crystal, space group, system, theory, remark, result
α-cristobalite SiO2(101) with 4.9 single silanols per nm², -, "reaction OH* + AcOH → OAc* + H2O (surface group's replacement), 1.63 nm² cell", transition-state theory on HSE06-D3(BJ)//r²SCAN+rVV10 with a CCSD(T) cluster correction, not checked against measurements, log_10 k(300 °C) for barrier crossing by the adsorbed reactant (k in s⁻¹) 1.3; log_10 k(400 °C) for barrier crossing by the adsorbed reactant (k in s⁻¹) 2.9
AlN, P63mc, "C on Al's site at the threading mixed (a+c) dislocation, Burgers vector 1/3⟨11-23⟩, line along [0001], glide plane (1-100), lowest core structure found, one defect per 10.0 Å of line", HSE06 on r²SCAN geometries, the same calculation in r2SCAN missed its lab check in Si; may not be converged with the cell's size, binding energy to the dislocation (positive = attractive) at a Fermi level 1.35 eV above the VBM 4.40 eV; binding energy to the dislocation (positive = attractive) at a Fermi level 4.15 eV above the VBM 5.15 eV
β-SiC, -, "Cu substituting for Si, 3C polytype, charge -2, spin 1/2, about C1 symmetry, nucleus: C with 4 Si at 1.87 to 1.91 Å, 4.76 Å from the atom with the most spin, the lower in isotropic coupling's size of 2 such", PBEsol on HSE06 geometries, -, "¹³C isotropic hyperfine parameter a_iso 8.69 MHz; dipolar part of the ¹³C hyperfine interaction, (A∥ − A_iso)/2 1.98 MHz; integrated spin magnetization in the atom's Voronoi volume 0.018 electrons"
Ru, "Fm-3m, No. 225", "in tension along [211], other stresses relaxed", r²SCAN, -, ρv² of the slowest elastic wave at 5% elongation 108.9 GPa
Mo2C, Pbcn, Ca on Mo's site, r²SCAN, -, partial charge on calcium from Bader analysis 1.20 e; magnetic moment on the Ca atom 0 μB; relaxation volume 7.3 Å^3; shortest Ca-C interatomic distance 2.27 Å; shortest Ca-Mo interatomic distance 2.92 Å
SiO2/4H-SiC structure (polar faces) after nitridation, -, O atom (bonded to 2 Si at 1.59 to 1.60 Å with an angle of 139°; 4.8 Å from the defect's centre; 3.5 Å into the amorphous SiO2 from the interface at the C face (000-1) of 4H-SiC) at an O vacancy (charge 0; 4.3 Å into the amorphous SiO2 from the interface at the C face (000-1) of 4H-SiC) in a stack, HSE06 ΔSCF, atoms' shifts narrowly missed their lab check; one small model of the interface, O 1s CLS vs. the same atom with the defect absent -0.01 eV
niobium silicide (NbSi2), "P6_222, No. 180", "freestanding [10-10]-oriented nanowire, 0.82 nm in diameter,, 30 atoms per repeat, as Nb10Si20, 300 K, current along the wire", RPBE on rescaled r²SCAN geometries, "not checked against measurements; its moments gain little, and may vanish with more k-points", ballistic-limit conductance (chemical potential shift Δμ = -0.2 eV) 3.44 G₀; ballistic-limit conductance (chemical potential shift Δμ = -0.1 eV) 3.19 G₀; ballistic-limit conductance (chemical potential shift Δμ = +0.1 eV) 3.06 G₀; ballistic-limit conductance (chemical potential shift Δμ = +0.2 eV) 2.33 G₀
adsorbate-free (111) surface of CoSi2 with Si/Co/Si as its top three atomic layers, -, "Si atom (bonded to 3 H and N) of intact adsorbed SiH3(NMe2), coverage 0.91 per nm²", r²SCAN+rVV10, "at best metastable, as a reacted form is lower", minimum Si–H bond length 1.47 Å; max. Si-H bond distance 1.49 Å; silicon–nitrogen bond length 1.82 Å; perpendicular height above the outermost heavy atom of the adsorbate-free substrate 2.8 Å
amorphous oxide with a metal composition of In:Ga:Zn = 5:1:3, -, "Zn atom (bonded to 4 O; 2.78 Å from the defect) at an O vacancy with one H 3.8 Å away (charge -1; as H on metal; the missing O was bonded to 1 Ga and 2 Zn; the metals nearest to the vacant site are In at 1.6 Å, In at 1.8 Å, Zn at 1.9 Å, Zn at 3.5 Å and In at 3.6 Å)", r²SCAN, "such values missed their lab check; a learned potential made the glass; it may ionize in a larger cell; metals trap two of the electrons, and in HSE06 such forms are almost never as stable as charge +1", ⁶⁷Zn quadrupole coupling constant (C_Q) 25.6 MHz; electric field gradient asymmetry parameter 0.46
BH3(ads) → BH2(ads) + H(ads) on Rh(111) at a F precoverage of 11.9 nm⁻², -, 1.01 nm² cell, r²SCAN+rVV10//rev-vdW-DF2, the same calculation in rev-vdW-DF2 missed its lab check on clean surfaces' barriers; the slab's lower magnetic state isn't used, "activation barrier relative to the adsorbed reactant 0.40 eV; reverse reaction barrier with respect to separately adsorbed products 0.17 eV; coverage-induced shift of the transition-state energy from its clean-surface value, both relative to the gas phase 1.91 eV"
cubic diamond (C), -, "Pt on a lattice site, net spin 3 μB at charge -1 and 2 μB at charge -2", DD-r²SCAN, such values missed their lab check, 0 K emission peak width (FWHM) for capture of a VBM hole by the -2 charge state 0.18 eV
amorphous In-Ga-Zn oxide (In:Ga:Zn = 1:4:1), -, "O atom (bonded to 1 In and 2 Ga; 3.62 Å from the defect) at interstitial H (charge +1; as a hydroxyl; nearest metals Ga at 2.4 Å, Ga at 2.6 Å, In at 2.6 Å, Zn at 2.8 Å and In at 3.3 Å)", HSE06 on r²SCAN geometries, such values missed their lab check; a learned potential made the glass; includes a lasting rearrangement of the glass, C_Q (e²qQ/h) of ¹⁷O 5.52 MHz
"Hf0.5Zr0.5O2:(Y,F) in the polar Pca2₁ phase, 12.5% cation-site Y and 6.25% anion-site F", -, "stress-free, one quasi-random Hf14Zr14Y4O60F4 cell, uniform polarization reversal with oxygen crossing the cation planes, through Pbcm", r²SCAN+rVV10, -, average volume per cation in the transition-state structure 33.68 Å^3; calculated E_g (at the transition state) 4.52 eV
hafnium zirconium oxide (HfZrO4), "Pc, No. 7", "pair made of Sr substituting for Hf and Ti substituting for Hf, polar orthorhombic phase, Hf and Zr in alternate (001) planes, charge -1, spin 1/2, about C1 symmetry, nucleus: Sr with 8 O at 2.33 to 3.02 Å, part of the defect, 2.33 Å from the atom with the most spin", HSE06, this charge is never the stable one, integrated spin magnetization in the atom's Voronoi volume 0.021 electrons; spin-up minus spin-down s occupation in the atom's PAW sphere 0.007 electrons; site-projected net spin of p character (PAW sphere) 0.012 electrons; integrated d spin density inside the atomic PAW sphere 0.013 electrons; f-projected spin magnetization within the atom's PAW sphere 0.003 electrons
otherwise uncovered germanium (001) surface with 2×1 periodicity, -, "reaction AsH2* → AsH* + H* (decomposition of an adsorbed fragment; the group's H moves to a surface Ge atom that is three or more bonds from its site, and its As atom bonds to a surface Ge atom that is two bonds from its site) at the two atoms of one dimer (Ge-AsH2 and Ge-H), 2.56 nm² cell", HSE06-D3(BJ)//r²SCAN+rVV10, r2SCAN+rVV10 missed its lab check on barriers; a lower path may exist; other bonds change too; the saddle covers only part of the step, barrier height 2.13 eV
reaction Al(CH3CH(CH2)CH3)3(g) + Ru(CO)5(g) → RuAl(s) + 3 CH3C(CH2)CH3(g) + 5 CO(g) + 3/2 H2(g), -, -, ωB97M-V with measured sublimation enthalpies and rev-vdW-DF2's formation energy of the solid, this method missed its lab check, Δ_rH(298 K) 2.25 eV
bare β-Ga2O3(010), -, "C atom (bonded to 2 H, C and S) of intact adsorbed EtSH, coverage 0.73 per nm²", PBEsol ΔSCF on r²SCAN+rVV10 geometries, "its lab check passed, but had no case like this; the surface is metastable, as it has a lower form; at best metastable, as a reacted form is lower", "C 1s BE (vs. E_vac of the adsorbate-free surface, one-point calibration to experiment) 291.66 eV"
an O vacancy with added 2 F near the interface of amorphous HfO2 on amorphous SiO2, -, 2.7 Å into the amorphous HfO2 from interface 1, HSE06, one site in one model; includes a wider rearrangement of the stack; not checked against measurements, "dissociation energy into 2 separate interstitial F atoms 4.7 Å into amorphous HfO2 (positive if bound), Fermi level at the conduction band minimum of amorphous HfO2 -0.83 eV"
monoclinic HfO2, "P2_1/c, No. 14", "oxygen divacancy, on the O site with 4 Hf neighbours at a mean 2.20 Å and the O site with 4 Hf neighbours at a mean 2.20 Å, net spin 0 μB at charge 0 and 1 μB at charge -1, in a metastable form at charge 0", HSE06, "such barriers missed their lab check, and real ones can be far lower", "classical thermal barrier for electron capture from the 1D configuration-coordinate model, starting charge state 0 0.01 eV; E_b (Marcus), electron capture, q = 0 0.01 eV"
Be/Zr co-doped rocksalt GaN with 16.7% Be and 16.7% Zr on the cation sites, -, "stress-free, one quasi-random Ga32Be8Zr8N48 cell", GGA-PBEsol, the same calculation in r2SCAN+rVV10 missed its lab check, energy relative to the wurtzite-type (B4) structure 519.8 meV per formula unit
the aqueous cleavage of the Si-H bond of Si(OSiH3)2(SiH3)-H (a cluster model of silicon's native oxide) by NH2O⁻, -, "3 further explicit waters, etchant at 1 mol/L, associative path", ωB97M-V/SMD//B3LYP-D4, this method missed its lab check; the change with temperature is unreliable, largest free energy barrier at 80 °C measured from the reactants or any preceding minimum 52.1 kJ/mol; decadic logarithm of the Eyring–Polanyi rate per bond in s⁻¹ at 80 °C with etchant at 1 mol dm⁻³ 5.2
a-GaZnO (Ga:Zn = 2:1), -, "O atom (bonded to 2 Ga and 1 Zn; 3.68 Å from the defect) at interstitial H (charge -1; as a hydroxyl; nearest metals Ga at 2.5 Å, Zn at 2.6 Å, Ga at 2.7 Å, Zn at 2.7 Å and Zn at 2.9 Å)", r²SCAN, "not checked against measurements; a learned potential made the glass; metals trap two of the electrons; includes a lasting rearrangement of the glass; without the cell's charged background, about 0.2 eV higher per unit of positive charge; with the core hole its sign may differ", O 1s XPS binding energy shift (initial-state approximation) referenced to the mean of all O sites in the defect-free film -0.07 eV; initial-state O 1s core-level shift (CLS) from the same atom's binding energy in the pristine structure -0.17 eV
magnesium oxide (MgO), -, "Ni substituting for Mg, charge +1, spin 1/2, about D4h symmetry, nucleus: Mg with 6 O at 2.07 to 2.31 Å, 4.25 Å from the atom with the most spin, mean of 4 alike", DD-PBE0 on HSE06 geometries, the isotropic part lacks core polarization, isotropic part of the ²⁵Mg hyperfine tensor -0.56 MHz; ²⁵Mg axial hyperfine parameter b (A∥ = a + 2b) -0.05 MHz
TiN(001)/a-SiO2/TiN(001) stack with 1.7 extra O atoms per nm², -, Si atom (bonded to 3 O at 1.61 to 1.71 Å and 1 Si at 2.46 Å; 1.5 Å from the defect's centre; 3.0 Å into the amorphous SiO2 from the electrode's outer plane) at an O vacancy (3.9 Å into the amorphous SiO2 from the electrode's outer plane) in a stack, PBEsol ΔSCF on r²SCAN geometries, atoms' shifts narrowly missed their lab check; one small model of the interface; the shift's zero is unsure by a few tenths of an eV; the frozen core made Si's shifts 12% too large in test molecules, "Si 2p core-level shift relative to the mean binding energy 3 to 5.5 Å from the metal in defect-free amorphous SiO2 -1.10 eV; initial-state part of the Si 2p XPS chemical shift, measured from the mean line position 3–5.5 Å away from the metal in amorphous SiO2 with the defect absent -0.29 eV; screening part of the Si 2p XPS chemical shift, measured from the mean line position 3–5.5 Å away from the metal in amorphous SiO2 with the defect absent -0.81 eV"